{"compound": "ordered Mg0.25Zn0.75Se", "space_group": "No. 215", "system": "phosphorus substituting for magnesium (P_Mg), an ordered alloy", "method": "HSE06 hybrid DFT", "distance between P and its nearest neighbor Se in the +3 charge state [Å]": 2.25, "off-center displacement of P (charge state +3) [Å]": 0.05, "distance between P and its nearest neighbor Se in the +2 charge state [Å]": 2.38, "off-center displacement of P (charge state +2) [Å]": 0.01, "distance between P and its nearest neighbor Se in the +1 charge state [Å]": 2.50, "off-center displacement of P (charge state +1) [Å]": 0.00}
{"compound": "ordered Mg0.125Zn0.875Se", "space_group": "No. 216", "system": "phosphorus interstitial defect (P_i), an ordered alloy", "method": "r2SCAN meta-GGA", "remark": "the guest may have taken a host atom's site", "distance between P and its nearest neighbor Se in the +3 charge state [Å]": 2.29}